[DFT (LDA)] Ti₂RhSi₂(001) surface (space group No. 12), 7.9 Å thick layer: D(E) averaged from about 0.2 eV below to about 0.2 eV above EF = 1.089 states/eV per atom
[HSE06+D3(BJ)] Mo₄S₂Se₃Te₃ (space group No. 1), I_Te (site 2 of 3), 1 of 6 replaced (remark: doubtful: it includes the strain energy of another functional's geometry): energy of substitution = 0.8 eV
[vdW-DF2] ScNiZnAl (space group No. 44): D(E) averaged from about 0.4 eV below to about 0.4 eV above EF = 0.516 states/eV per atom
[DFT (r2SCAN)] AuCu₂ (space group No. 194), neutral V_Cu (6-fold site), supercell of 36 atoms, under copper-rich conditions: defect formation energy = 0.4 eV
[MACE-MPA-0 (machine-learned potential)] CaZnS₂ (space group No. 59): highest Γ-point phonon frequency of the simulation cell = 285.5 1/cm
[hybrid DFT (HSE06)] Rb₂NaMnH₆ (space group No. 164), neutral V_Mn, simulation box of 60 atoms (remark: doubtful): computed largest spacing between adjacent energy levels near the Fermi level = 1.477 eV
[DFT (r2SCAN)] Cd₅SSe₄(100) surface (space group No. 119), 4.3 Å thick layer: surface energy = 0.3 J/m²
[HISS] Sc₂RuCo(110) surface (space group No. 123), 8.8 Å thick layer: D(E) averaged from about 0.2 eV below to about 0.2 eV above EF = 0.563 states/eV per atom
[DFT (r2SCAN)] HfTi₄C₅ (space group No. 166), neutral V_Ti (site 2 of 2), simulation box of 40 atoms: D(E) averaged from about 0.4 eV below to about 0.4 eV above EF = 0.244 states/eV per atom
[r2SCAN+D3(BJ)-ATM] Mo₂PtAl₉ (space group No. 146), neutral V_Mo (next to 12 Al), 48-atom simulation cell, with respect to the elemental phases: defect formation energy = 3.7 eV
[DFT-PBEsol] MnFeAl₂(100) surface (space group No. 119), 5.4 Å thick layer: net spin moment = 1.3 μB per atom
[DFT (r2SCAN)] Ta₃Ru₄Al(112̄0) surface (space group No. 166), 4.4 Å thick layer: E_vac − EF = 4.5 eV
[DFT (r2SCAN)] Zr₃Nb₂CN₄ (space group No. 8): D(E) averaged from about 0.4 eV below to about 0.4 eV above EF = 0.343 states/eV per atom
[DFT (r2SCAN)] CaWO₄ (calcium wolframate) (space group No. 15), Zr_Ca, 1 of 4 replaced (remark: doubtful): energy of substitution = 2.1 eV
[DFT (r2SCAN)] Y₄RuIr (space group No. 15): D(E) averaged from about 0.4 eV below to about 0.4 eV above EF = 0.760 states/eV per atom
[r2SCAN+D3(BJ)] Zn₃SSeTe(100) surface (space group No. 44), 4.0 Å thick layer: computed lowest direct bandgap = 2.361 eV